First-principles data

- SnGe3 (I-42d), (110) surface, 8.3 Å film, hydrogen-capped: DFT (r2SCAN) film thickness t between the outermost non-hydrogen atom centers 6.356 Å, minimum pair distance r_min (H atoms omitted) 2.431 Å
- SiGe(001) surface (C2/m), 13.4 Å layer with hydrogen surface passivation: DFT-PBEsol (remark: doubtful: the cell's symmetry or starting geometry may have kept it from a lower structure) film thickness t between the outermost non-hydrogen atom centers 12.02 Å
- SiSn(10-10) surface (P-3m1), 11.0 Å layer with hydrogen surface passivation: hybrid DFT (HSE06) film thickness t between the outermost non-hydrogen atom centers 9.734 Å, minimum pair distance r_min (H atoms omitted) 2.334 Å
- SnSiGe2 (Imm2), (110) surface, 11.8 Å film, hydrogen-capped: DFT (r2SCAN) film thickness t between the outermost non-hydrogen atom centers 11.37 Å, minimum pair distance r_min (H atoms omitted) 2.372 Å
- SnGe(001) surface (Pmma), 18.5 Å layer with hydrogen surface passivation: DFT (r2SCAN) film thickness t between the outermost non-hydrogen atom centers 16.69 Å, minimum pair distance r_min (H atoms omitted) 2.543 Å
- GeSi4(001) surface (I4_1/amd), 13.7 Å layer with hydrogen surface passivation: hybrid DFT (HSE06) film thickness t between the outermost non-hydrogen atom centers 12.29 Å, minimum pair distance r_min (H atoms omitted) 2.345 Å
- Sn3GeSi2(010) surface (Cm), 4.2 Å layer with hydrogen surface passivation: DFT (r2SCAN) film thickness t between the outermost non-hydrogen atom centers 2.362 Å, minimum pair distance r_min (H atoms omitted) 2.378 Å
- SnGe4Si(100) surface (I-4m2), 8.2 Å layer with hydrogen surface passivation: hybrid DFT (HSE06) film thickness t between the outermost non-hydrogen atom centers 6.232 Å, minimum pair distance r_min (H atoms omitted) 2.394 Å